formula; space group; case; theory; remark; result
hexagonal wurtzite Al0.67Sc0.33N with 4.17% anion-site As doping; -; zero external stress, random alloy modelled by one Al32Sc16N46As2 SQS; r2SCAN+rVV10; -; "effective coordination number around Al 3.8; average bond length of Al 1.910 angstrom; effective coordination number around Sc 3.9; average bond length of Sc 2.096 angstrom; effective coordination number around N 3.8; average bond length of N 1.949 angstrom"
isolated slab of 6 cation layers cut parallel to the (001) plane of β-Ga2O3 (space group C2/m); -; indexing cell 12.2 × 3.0 × 5.8 Å, surface cell 2×1, H2O coverage per face: 1 per 37 Å²; r2SCAN+rVV10; not checked against measurements; "cation interlayer relaxation Δd_1,2 vs. bulk (counted from the surface inward, top and bottom averaged) 0.3 %; cation interlayer relaxation Δd_2,3 vs. bulk (counted from the surface inward, top and bottom averaged) -0.1 %; cation interlayer relaxation Δd_3,4 vs. bulk (counted from the surface inward, top and bottom averaged) -0.2 %"
zinc blende Al0.67Sc0.33N with P on 8.33% of the anion sites; -; zero external stress, random alloy modelled by one Al32Sc16P4N44 SQS; DFT-PBEsol; not checked against measurements; lattice constant a 4.611 angstrom
homonuclear pair of neutral phosphorus atoms in isolation; -; lowest electronic state obtained, classical binary collision, repulsive part of the potential only, energy in the centre-of-mass frame; scalar-relativistic CCSD(T); not checked against measurements; "momentum-transfer cross section at 100 eV 3.02 Å²; momentum-transfer cross section at 300 eV 1.60 Å²; momentum-transfer cross section at 1000 eV 0.728 Å²; momentum-transfer cross section at 3000 eV 0.298 Å²"
amorphous phase of In-Ga-Zn-O with 3:1:2 cation stoichiometry; -; Ga atom (bonded to 5 O at 1.84 to 2.10 Å), non-defective cell, melt-quench realization 2; HSE06 on r2SCAN geometries; "such values missed their lab check; a learned potential made the glass"; gallium-71 quadrupolar coupling C_Q 12.6 MHz
LaMgGa; #189; at the r2SCAN equilibrium geometry; r2SCAN + SOC; -; ⟨vF⟩ 3.12 ×10⁵ m/s
clean W(110); -; "reaction Hf(NMe2)4 → C8H23HfN4* + H* (by C-H scission; Hf(NMe2)4 = tetrakis(dimethylamido)hafnium) at a full inhibitor layer of (diethylamino)trimethylsilane (bound by SiMe3(NEt2) → SiC7H18N* + ½ H2; 2.0 per nm²), 1.48 nm² supercell"; optB88-vdW//r2SCAN+rVV10; "not checked against measurements; the inhibitors move aside, over an unknown barrier"; ΔEr for forming the adsorbed products from the non-interacting reactants -0.21 eV
amorphous ternary oxide containing gallium and zinc in a mole ratio of 1 to 1; -; "Ga atom (bonded to 4 O; 3.83 Å from the defect) at an O vacancy (charge 0; the missing O was bonded to 1 Ga and 2 Zn; nearest metals Ga at 1.4 Å, Zn at 1.6 Å, Zn at 2.2 Å, Ga at 3.1 Å and Ga at 3.5 Å)"; LAK on r2SCAN geometries; "such values missed their lab check; a learned potential made the glass; the sign means little, as η is near 1"; gallium-71 quadrupolar coupling C_Q 19.2 MHz
H–Si bond scission of SiH* to H* + Si* over the Si termination of tetragonal MoSi2(112); -; -; optB88-vdW//rev-vdW-DF2; "not checked against measurements; the surface itself rearranges"; ΔEr (each adsorbed species calculated separately) -0.42 eV
gas-phase ion-pair formation e⁻ + Sb(OMe) → Sb⁻ + OCH3⁺ (rearranged) + e⁻; -; -; B2GP-PLYP-D3(BJ)//ωB97X-D3(BJ); not checked against measurements; thermodynamic threshold (T = 0 K) 8.72 eV
unsupported 6-cation-layer Hf0.5Zr0.5O2 (100) slab cleaved from the monoclinic P21/c phase; -; hafnium and zirconium occupying alternate planes, 1 HF added to each face of the 27 Å² cell; r2SCAN+rVV10; not checked against measurements; "cation layer 1–2 spacing (surface layer = 1, avg. of both sides) 2.261 angstrom; cation layer 2–3 spacing (surface layer = 1, avg. of both sides) 2.795 angstrom; cation layer 3–4 spacing (surface layer = 1, avg. of both sides) 2.248 angstrom"
gas-phase reaction SnF4(NMe3) → SnF4 + NMe3; -; -; ωB97M(2)//PBE0-D3(BJ); not checked against measurements; bond dissociation enthalpy, ΔH_298 142.9 kJ mol⁻¹